Calculated properties

Within optPBE-vdW, K [Im-3m] (-1% biaxial strain in the (001) plane) is found to have a resistivity–mean free path product in the basal plane of 21.78 10⁻¹⁶ Ω m², a c-axis resistivity scaling figure of merit (ρ_0λ) of 21.87 10⁻¹⁶ Ω m², an E_strain of 0.191 meV/atom and a mean biaxial stress (tension positive) of -0.030 GPa.
LaTiN2 [P4/mmm] (at the lattice parameters of LaMoN2) was studied in DFT-r2SCAN, where its resistivity–mean free path product in the basal plane equals 36.20 10⁻¹⁶ Ω m² and its c-axis resistivity scaling figure of merit (ρ_0λ) equals 12.47 10⁻¹⁶ Ω m².
Ba2LiCu [P4/mmm] was studied in DFT-PBEsol, where its resistivity–mean free path product in the basal plane equals 14.86 10⁻¹⁶ Ω m², its c-axis resistivity scaling figure of merit (ρ_0λ) equals 23.77 10⁻¹⁶ Ω m², its Poisson's ratio (Hill) equals 0.256, its isotropic aggregate V_P equals 2.568 km/s, its shear sound speed (polycrystalline) equals 1.472 km/s and its θ_D from elastic constants equals 150.8 K.
Within DFT-PBEsol, Ti2Al [I4/mmm] is found to have a resistivity–mean free path product in the basal plane of 10.78 10⁻¹⁶ Ω m² and a c-axis resistivity scaling figure of merit (ρ_0λ) of 81.35 10⁻¹⁶ Ω m².